{"compound": "polar orthorhombic Hf0.5Zr0.5O2 with Ce substituting for 6.25% of the cations", "system": "(001) film, +3% biaxial strain, Hf15Zr15Ce2O64 SQS cell, homogeneous polarization switching with polar and spacer layers interchanged", "method": "r2SCAN+rVV10", "remark": "not checked against measurements; the path passes a structure below both polar states", "polarization switching barrier [meV per formula unit]": 7.4}
{"compound": "wz-Al0.67Sc0.33N:Ca,Si with 8.33% Ca and 8.33% Si as percentages of all cation sites", "system": "zero stress, single Al24Sc16Si4Ca4N48 SQS, homogeneous polarization switching via the nonpolar h-BN-like phase", "method": "PBEsol", "remark": "not checked against measurements", "polarization switching barrier [meV per formula unit]": 83.0, "relative energy of the reversed state (initial state = 0, dopants not redistributed) [meV per formula unit]": 6.1, "switched charge density along c divided by two (Ps) [μC/cm²]": 106.5}